Within DFT (r2SCAN), amorphous Fe65Nb20Si15 (remark: a learned potential made the glass; some cells are partly ordered) is found to have a density d of 7.48 g/cc.